When a Ga atom (bonded to 4 O; 3.10 Å from the defect) at an O vacancy (charge +2; the missing O was bonded to 1 Ga and 2 Zn; nearest metals Zn at 1.8 Å, Ga at 1.9 Å, Zn at 2.2 Å, Ga at 3.1 Å and Zn at 3.4 Å) in a-GaZnO (Ga:Zn = 1:2) is calculated with LAK on r2SCAN geometries (remark: such values missed their lab check; a learned potential made the glass; includes a lasting rearrangement of the glass; the sign means little, as η is near 1), the ⁷¹Ga quadrupole coupling constant (C_Q) is 15.3 MHz.
When the band of the Si-H stretch of SiH bonded to two Ge and Si (one mode per cell) at the reacting site after the step SiH2* → SiH* + H* (bridging neighbouring atoms of two dimers in one row (Ge and Ge)) on Si(001)-2×1 without spectator adsorbates (computational cell 2.4 nm² in area) is calculated with rev-vdW-DF2 (remark: not checked against measurements; the product may have lower forms), the integrated IR absorption intensity per cell, polarised along the surface normal is 2.0 km/mol.
When randomly placed Ge atoms on Rh sites in Rh (Fm-3m) (12.0 per 100 lattice sites) is calculated with GGA-PBEsol, the smallest nearest-neighbour separation between germanium atoms is 2.75 Å, the minimum interatomic distance r_min for Ge-Rh pairs is 2.49 Å and the smallest nearest-neighbour separation between rhodium atoms is 2.58 Å.
When an ordered monolayer of the thiol C10H5F17S (R-SH → RS* + ½ H2, R = 1H,1H,2H,2H-perfluorodecyl) on clean Ir(111) (molecules packed at 2.62 per nm², 1 to a cell) is calculated with rev-vdW-DF2 (remark: this kind of calculation missed its lab check; such changes were mostly too negative), the coating-induced work function change is -0.59 eV.
We ran PBE0-D3(BJ)//ωB97X-D3(BJ) on the gas-phase ligand exchange Ru(acac)2(CO)2 + SiH(CH3)3 → RuH(acac)(CO)2 + Si(CH3)3(OC(CH3)(CHC(CH3)(O))) (acac: acetylacetonate) (remark: not checked against measurements) and found that its ΔH_rxn at 298 K is 2.8 kJ mol⁻¹.
We ran ωB97M-V/SMD//B3LYP-D4 on the breaking of the Ge-Si bond in a cluster model of SiGe, GeH(SiH3)2-SiH3, by HF with H3O⁺ participation in the aqueous phase (3 additional explicit waters, 1 M preassociated etchant, dissociative mechanism) (remark: this method missed its lab check) and found that its ΔG_RC relative to isolated reactants (T = 25 °C) is 33.2 kJ mol⁻¹, its Gibbs energy of the first transition state relative to the separated reactants (Ge-Si breaks and 2 H transfers, 25 °C) is 188.2 kJ/mol, its Gibbs free energy of the intermediate (bond cleaved, nothing in its place) relative to the separated reactants at 25 °C is 134.7 kJ mol⁻¹, its Gibbs free energy change ΔG on going from the separated reactants to the second TS (Ge–F bond formation) at 25 °C is 142.1 kJ mol⁻¹ and its Gibbs energy ΔG of the post-reactive complex relative to the reactants at infinite separation (25 °C) is 23.6 kJ mol⁻¹.
We ran LC-ωPBE-D3(BJ)/SMD//B3LYP-D4 on the aqueous cleavage of the Ge-O bond of Ge(GeH3)3-OH (a cluster model of germanium) by water (associative pathway in pure water, 3 extra explicit H2O) (remark: this method missed its lab check) and found that its activation free energy at 25 °C (largest rise from the reactants or any earlier minimum) is 108.3 kJ mol⁻¹ and its log10 k (Eyring, per bond, k in s⁻¹, 25 °C, pure water) is -6.2.
We ran transition-state theory on RPBE with r2SCAN+rVV10's prefactor on W/Ta(100) (single adatom) (remark: the same calculation in r2SCAN+rVV10 missed its lab check on barriers) and found that its surface-diffusion hop rate per path, lowest-barrier direction, 25 °C is 1.5e-14 s⁻¹, its surface-diffusion hop rate per path, lowest-barrier direction, 100 °C is 2.9e-09 s⁻¹, its surface-diffusion hop rate per path, lowest-barrier direction, 250 °C is 0.0030 s⁻¹ and its surface-diffusion hop rate per path, lowest-barrier direction, 400 °C is 6.6 s⁻¹.